DFT results

| crystal | symmetry | system | method | remark | result |
|---|---|---|---|---|---|
| HZO | Pc | tungsten–oxygen complex (W_Hf–O_i), polar orthorhombic phase, Hf and Zr in alternate (001) planes, charge -1, spin 1/2, about C1 symmetry, nucleus: O with 1 W at 1.97 Å, 1 Hf at 2.07 Å and 1 Zr at 2.28 Å, 1.97 Å from the atom with the most spin | DD-PBE0 on HSE06 geometries | - | a_iso(¹⁷O) 2.56 MHz; A_dip(¹⁷O) (A∥ = A_iso + 2A_dip) -5.65 MHz; electric quadrupole interaction constant eQV_zz/h of O-17 -2.40 MHz; Voronoi spin population of the atom 0.041 electrons |
| baddeleyite-type hafnium dioxide | - | indium–nitrogen complex (InHf–NO), charge +3, spin 1/2, on the O site with 3 Hf at a mean 2.08 Å, about C1 symmetry, nucleus: O with 4 Hf at 2.11 to 2.26 Å, 2.52 Å from the atom with the most spin | r2SCAN on HSE06 geometries | in a test radical the isotropic part was over 25% off the all-electron value | a_iso(¹⁷O) -10.7 MHz; A_dip(¹⁷O) (A∥ = A_iso + 2A_dip) -3.61 MHz |
| sapphire (aluminium oxide) | - | carbon–zinc complex (CAl–ZnAl), charge +2, spin 1, about C1 symmetry, nucleus: O with 4 Al at 1.86 to 2.03 Å, 2.54 Å from the atom with the most spin | HSE06 | - | a_iso(¹⁷O) -6.06 MHz; A_dip(¹⁷O) (A∥ = A_iso + 2A_dip) -7.10 MHz; electric quadrupole interaction constant eQV_zz/h of O-17 1.15 MHz; η_EFG 0.77; Voronoi spin population of the atom 0.078 electrons; s-orbital spin population in the atom's PAW sphere 0.002 electrons |
| monoclinic ZrO2 | P21/c | Al on Zr's site next to N on O's site, charge -1, spin 1/2, on the O site with 3 Zr at a mean 2.09 Å, about C1 symmetry, nucleus: O with 4 Zr at 2.13 to 2.31 Å, 3.07 Å from the atom with the most spin | DD-PBE0 on HSE06 geometries | this charge is never the stable one | a_iso(¹⁷O) -4.41 MHz; A_dip(¹⁷O) (A∥ = A_iso + 2A_dip) -1.98 MHz; electric quadrupole interaction constant eQV_zz/h of O-17 -0.69 MHz; Voronoi spin population of the atom 0.012 electrons |